First-principles data

4H-SiC (P63mc) with P on 1.56% of the C sites (7.6×10²⁰ cm⁻³), periodic array of neutral dopants, site beside 4 Si (hexagonal), at the undoped r2SCAN lattice, site symmetry 3m, no spin-orbit coupling by HSE06 on r²SCAN geometries (remark: not checked against measurements; another form is close in energy, and other methods may prefer it) → E_F − E_C (undoped host with the same number of electrons in jellium) 0.291 eV
reactant complex (RC) for the ligand-exchange reaction Ta(CH3)3Cl2 + Si2H6 → TaH(CH3)3Cl + SiH3SiH2Cl in the gas phase, singlet by r²SCAN-D4//ωB97X-D3(BJ) (remark: not checked against measurements) → enthalpy at 298 K with respect to the infinitely separated reactants -5.3 kJ mol⁻¹
bare Ru(0001) slab, reaction MoCl5 → MoCl4* + Cl* at a full inhibitor layer of pyridine (bound by pyridine → pyridine*; 2.5 per nm²), less one molecule per cell,, 1.57 nm² cell, gas at 10 Pa by transition-state theory on optB88-vdW//r²SCAN+rVV10 (remark: not checked against measurements; the product can fall back, so it assumes a further step that takes 1 s; with estimated vibrations) → log10 of the site-normalised net rate (s⁻¹) at 250 °C, parallel reactions not considered 2.7, log10 of the site-normalised net rate (s⁻¹) at 400 °C, parallel reactions not considered 2.2, log10 of the site-normalised net rate (s⁻¹) at 550 °C, parallel reactions not considered 1.9
amorphous GaZnO_x (Ga/Zn = 2/1), O atom (bonded to 3 Ga; 2.94 Å from the defect) at an O vacancy (charge 0; the missing O was bonded to 3 Ga; nearest metals Ga at 1.4 Å, Ga at 1.6 Å, Ga at 2.3 Å, Ga at 3.4 Å and Zn at 3.4 Å) by HSE06 on r²SCAN geometries (remark: such values missed their lab check; a learned potential made the glass) → ¹⁷O quadrupole coupling constant (C_Q) 6.52 MHz
two-atom system of uncharged F and Co in free space, lowest electronic state found, relative to the separate atoms by scalar-relativistic LDA (remark: not checked against measurements) → pair interaction energy at an interatomic distance of 0.9 Å 45.49 eV, pair interaction energy at an interatomic distance of 1 Å 24.33 eV, pair interaction energy at an interatomic distance of 1.1 Å 11.12 eV, pair interaction energy at an interatomic distance of 1.2 Å 3.174 eV, pair interaction energy at an interatomic distance of 1.3 Å -1.407 eV, pair interaction energy at an interatomic distance of 1.4 Å -3.902 eV
substitutional N at the O site in a-InGaZnO with In:Ga:Zn = 2:2:1, at an O site originally bonded to Ga at 1.86 Å, In at 2.09 Å, In at 2.23 Å, Fermi level at the conduction band minimum, against ½N2 and ½O2 by HISS (remark: a learned potential made the glass; not checked against measurements, and a related check on crystals missed; one site in one model) → energy required to form the defect in charge state -1 3.61 eV
Al [Fm-3m], under a constant hydrostatic tension of 2 GPa, in tension along [100], other stresses relaxed, stress and strain counted from the hydrostatic state by r²SCAN (remark: past the first instability in r2SCAN) → strain enthalpy at 35% tensile strain 314.4 meV/atom
gaseous Cr(CO)2⁺, sextet, cation of: dicarbonylchromium by ωB97X-D3(BJ) → Cr partial atomic charge (Hirshfeld) 0.58 e, Hirshfeld charge on each CO ligand 0.21 e, Cr Hirshfeld spin population 4.72, spin population per CO ligand (Hirshfeld) 0.14
monoclinic (P21/c) HfO2 with Zr on 25% of the cation sites, the dopants successively filling adjacent cation planes perpendicular to the polar phase's b axis, stress-free, Hf24Zr8O64 cell by GGA-PBEsol (remark: not checked against measurements) → energy relative to the polar orthorhombic Pca2_1 phase -58.4 meV per formula unit
ScAl3 [Pm-3m], Ti_Sc at the (111) CTB by r²SCAN (remark: not checked against measurements; the reference site may not be converged) → ΔE_seg (site adjacent to the fault plane, nearest position, negative = segregation favored) 0.050 eV, segregation energy at the lowest-energy site near the fault (negative = bound) 0.037 eV, Δγ per 1% of sites (dilute random solution estimate) 1.3 mJ/m²
β-phase ZrF4(100) with a single added ZrF4 unit, ligand transfer F* + SiCl2(CH3)2 → Cl* + SiFCl(CH3)2, which hands Cl to the added Zr atom (originally bonded to 6 F), 1.54 nm² cell by r²SCAN+rVV10 → length of the Cl–Zr bond formed in the reaction, in the product geometry 2.34 Å
low-density amorphous InGaZnO4 (4.75 g/cm³), O atom (bonded to 2 In, 1 Ga and 1 Zn; 3.06 Å from the defect) at an O vacancy holding one H (charge +1; as H on metal; the missing O was bonded to 3 In; nearest metals In at 2.2 Å, In at 2.2 Å, In at 3.0 Å, Zn at 3.2 Å and In at 3.7 Å) by LAK on r²SCAN geometries (remark: such values missed their lab check; a learned potential made the glass) → ¹⁷O quadrupole coupling constant (C_Q) -2.96 MHz
MoO2I2 adsorbed on Si-terminated Mo5Si3(110) by RPBE//rev-vdW-DF2 (remark: the same calculation in rev-vdW-DF2 missed its lab check) → adsorption energy E_ads (negative = bound) -1.50 eV, E_form using solid Mo and HI, H2O and H2 gases as references -2.33 eV
gas-phase proton-transfer reaction WCl6 + CH3OH → W(CH3O)Cl5 + HCl by ωB97X-D3(BJ) → reacting W-Cl bond length in reactant 1 2.27 Å, Mayer bond order in reactant 1 of the W–Cl bond involved in the reaction 1.17, net charge on the W atom in reactant 1 by Hirshfeld partitioning 0.57 e, bond distance d(H–O) (reactant 2, reacting bond) 0.96 Å, Mayer bond order (MBO) of the reactive H–O bond in the second reactant 0.98
m-Hf0.75Zr0.25O2 (P21/c), stress-free, one quasi-random Hf24Zr8O64 cell by r²SCAN+rVV10 → volumetric mass density 9.097 g/cm^3, effective frequency of the polar phonons 348 cm-1
polar orthorhombic (Pca21) Hf0.5Zr0.5O2 with La on 6.25% of the cation sites and compensating vacancies on 1.56% of the O sites, (001) film at -1% biaxial strain, one quasi-random Hf15Zr15La2O63 cell, uniform polarization reversal through the tetragonal structure by r²SCAN+rVV10 (remark: the tetragonal structure is distorted) → average anion displacement during polarization switching, measured against the cations 0.526 Å, effective charge of an anion over its travel -2.00 e
Ir3V [Pm-3m], r2SCAN structure by r²SCAN with spin–orbit coupling + Boltzmann transport with a constant mean free path (remark: the same calculation in r2SCAN missed its lab check) → normal Hall coefficient at 295 K (low field, negative for n-type conduction) 0.230 ×10⁻¹⁰ m³/C
MgO (100) surface, no adsorbates, ligand transfer O* + SF4 → O-SF3* + F*, which hands F to a top Mg atom (originally bonded to 5 O), 1.41 nm² cell by transition-state theory on RPBE//r²SCAN+rVV10 (remark: not checked against measurements) → log10 of the rate constant (s⁻¹) from the adsorbed state at 150 °C 6.6, log10 of the rate constant (s⁻¹) from the adsorbed state at 250 °C 7.9, log10 of the rate constant (s⁻¹) from the adsorbed state at 350 °C 8.7
amorphous hydrogenated silicon carbonitride (a-SiCN:H) containing 21 at.% hydrogen (Si46N32C26H28 model), one CO molecule, at one cell's lowest site, centred 2.16 Å from the nearest atom of the undisturbed glass, closest contact O to H 2.48 Å, at rest by r²SCAN+rVV10 (remark: the glass is a bond-switching model; bonds of the glass change; for the intact gas, which may also react with the glass; counted from a lower form of the glass) → rigid-host harmonic ω_max of the guest 2150 cm-1, 2nd highest harmonic frequency of the guest (host atoms fixed) 150 cm-1, 3rd highest harmonic frequency from the guest-only partial Hessian 130 cm-1, ω_harm of the guest (4th highest mode, fixed host) 110 cm-1, ω_harm of the guest (5th highest mode, fixed host) 90 cm-1, ω_harm of the guest (6th highest mode, fixed host) 50 cm-1
gas-phase dissociation RuMe(CO) → Ru(CO) + CH3 by CCSD(T)//ωB97X-D3(BJ) (remark: not checked against measurements; some of this molecule's thresholds have a large triples correction) → dissociation energy at 0 K 2.38 eV
gas-phase reaction PH2(tBu) → PH3 + Me2C=CH2 by PBE0-D3(BJ) (remark: not checked against measurements) → reaction enthalpy ΔH_r at T = 298 K 91.9 kJ mol⁻¹, ΔrS(298 K, 1 bar) 159 J/(mol K)
beta-Ga2O3, Ni interstitial defect (Ni_i), in the growth that favours it most, with chemical potentials relative to the elements of 0 eV for Ni by r²SCAN with HSE06 band edges (remark: a lower state may be missing; an unsure finite-size correction; not checked against measurements) → defect formation energy ΔH_D,q (q = +4, E_F = E_V) -4.29 eV, defect formation energy ΔH_D,q (q = +3, E_F = E_V) -3.50 eV
Al/Ir-terminated IrAl(110) with adsorbed cyclo-CH2CH2CH2CH2CH by RPBE//rev-vdW-DF2 (remark: the same calculation in rev-vdW-DF2 missed its lab check) → formation energy referenced to gas-phase CH4 and H2 5.04 eV
Si(SiH3)3–Br + H3PO4 reaction in water (Si–Br cleavage, cluster model of Si following a halogen etch), 3 further explicit waters, etchant at 1 mol/L, associative path by ωB97M-V/SMD//B3LYP-D4 (remark: this method missed its lab check; no saddle was found, so a constrained structure stands in for it) → second-step (Si–Br bond scission) transition-state electronic energy relative to the reactants at infinite separation -7.9 kJ mol⁻¹
α-cristobalite SiO2(101) with 4.9 single silanols per nm², C atom (in C2H6O2Si; bonded to 3 H and O; one of 2 alike) of the adsorbed product of the step O-Si(nPr)(OMe)2* + H → O-Si(OMe)2* + C3H8 (earlier: Si(nPr)(OMe)3 binds at O-H and loses OMe as MeOH), coverage 0.61 per nm² by PBEsol ΔSCF on r²SCAN+rVV10 geometries (remark: not checked against measurements; the product may have lower forms) → core-level C 1s binding-energy shift (relative to C bonded to 3 H and O in gaseous Si(nPr)(OMe)3) 0.08 eV
initially clean bixbyite Y2O3(111) after adsorption of 0.5 HCl/nm², 1.94 nm² cell by r²SCAN+rVV10 → initial mean Bader charge of surface O later bonded to 1 added H -1.44 e, average Bader charge on surface O atoms with 1 added H, after surface modification -1.36 e, average initial length of the O–Y back bonds left unbroken by the modification, for surface O atoms that bond to 1 added H 2.198 Å, average length of the unbroken O–Y back bonds after surface modification, for surface O atoms with 1 added H attached 2.403 Å
gas-phase ion-pair formation e⁻ + AlH(tBu) → AlH⁻ + tBu⁺ + e⁻ by r²SCAN-D4//ωB97X-D3(BJ) (remark: not checked against measurements) → E_th (thermochemical, 0 K) 7.83 eV
tetragonal ZrO2 (P42/nmc) whose cation sites are 3.12% Gd and 3.12% Sc and whose O sites are 1.56% vacant for charge compensation, stress-free, one quasi-random Zr30GdScO63 cell by r²SCAN+rVV10 → volume per cation 33.63 Å³
a-In–Ga–Zn–O with cation ratio In:Ga:Zn = 1:1:4, Zn atom (bonded to 4 O; 3.43 Å from the defect) at an O vacancy (charge 0; the missing O was bonded to 1 In, 1 Ga and 1 Zn; nearest metals In at 1.1 Å, Zn at 1.8 Å, Ga at 2.9 Å, Zn at 3.1 Å and Zn at 3.3 Å) by HSE06 on r²SCAN geometries (remark: such values missed their lab check; a learned potential made the glass) → ⁶⁷Zn quadrupolar coupling constant C_Q -13.1 MHz
GeSi3 [P-4m2], P atom occupying a Si lattice site (P_Si), an ordered alloy, on the 1c site with 4 Si neighbours at a mean 2.36 Å, in the growth that favours it most, with chemical potentials relative to the elements of -0.36 eV for P and 0 eV for Si by r²SCAN with HSE06 band edges (remark: not checked against measurements) → defect formation energy ΔH_D,q (q = +1, E_F = E_V) -0.14 eV, energy of defect formation with the Fermi level at the gap centre 0.32 eV
two-atom system of uncharged Br and Ta in free space, lowest electronic state found, relative to the separate atoms by scalar-relativistic LDA (remark: not checked against measurements) → pair interaction energy at an interatomic distance of 0.8 Å 514.9 eV, pair interaction energy at an interatomic distance of 0.9 Å 316.8 eV, pair interaction energy at an interatomic distance of 1 Å 198.9 eV
dimer-reconstructed Ge(100)-(2×1) surface with each dimer atom capped by one Cl, etch step (*Ge)2(*GeCl)GeCl + Cl(g) → (*Ge)2GeCl2 + *GeCl• (Cl• breaking the Ge-Ge dimer bond), 1.28 nm² cell by r²SCAN+rVV10 → length of the Ge–Cl bond formed in the reaction, in the product geometry 2.19 Å